Simulation summary

compound; space group; system; experiment; theory; remark; result
Ni4Si3Ge; Pm; -; -; PET-OMat-S (machine-learned potential); -; bulk modulus 156 GPa
CoNiCu2; Pmm2; uniaxial strain ∥ [001]: +1.5%, transverse dimensions constant; -; DFT-PBEsol; -; net magnetic moment 0.51 μB per atom
Pt3Ga7; Im-3m; -; a = 8.799 Å (Ir3Sn7 type (D8f)); DFT (LDA); -; "lattice constant a 8.699 Å; density 10.83 g/cm³; mean distance to the nearest neighbour 2.552 Å"
FeCoPt; P3m1; on the lattice of FeCoNi; -; DFT-PBEsol; -; net magnetic moment 0.94 μB per atom
O'3-sodium nickel oxide; -; -; -; DFT-r2SCAN; -; calculated band gap 0.23 eV
silver antimony selenide (AgSbSe2); P3m1; -; AgSbSe2 (cubic, Fm-3m): density = 6.64 g/cm³; DFT-PBEsol; -; "lattice constant a 4.675 Å; lattice constant c 6.095 Å; density 5.580 g/cm³; mean distance to the nearest neighbour 2.595 Å; shortest distance from Ag to its first shell of neighbours 2.642 Å; longest distance from Ag to its first shell of neighbours 2.737 Å"
La3LiAu2O6; C2/m; -; -; revPBE; -; formation energy -2.33 eV per atom
Ba2CdOsO6; Fm-3m; pressure: 3 GPa; -; HSEsol; -; net magnetic moment 0.20 μB per atom
Li2PtCd; F-43m; -; -; DFT-PBEsol; without LO-TO splitting; highest zone-center phonon frequency 373 cm⁻¹
InBN2; Cm; -; -; DFT-PBEsol; doubtful; mean electronic relative permittivity 7.829
InGaAl2N4; P3m1; +2% [0001] uniaxial strain; -; DFT-PBE; -; "energy relative to the unstrained cell 4.587 meV/atom; uniaxial stress, positive in tension 6.155 GPa"
WSiAs; P4/nmm; -; -; PET-OMAD-S (machine-learned potential); -; lowest optical phonon at the zone centre (negative if imaginary) 106.0 cm⁻¹
PdNi6Cu2Sn3; P-3m1; at 6 GPa; -; DFT-r2SCAN; -; density of states within about 0.4 eV of the Fermi level 0.519 states/eV per atom
wurtzite GaN; P63mc; -1% biaxial strain in the (0001) plane; -; DFT-PBEsol; -; "energy relative to the unstrained cell 3.204 meV/atom; mean in-plane stress, positive in tension -4.459 GPa"
SnPtSe4; -; freestanding sheet; -; DFT-r2SCAN; -; calculated smallest direct gap 1.533 eV
Ta2NbWAl12; Pmmm; pressure: 5 GPa; -; PET-MAD-S 1.6 (machine-learned potential); -; volume 14.9 Å³ per atom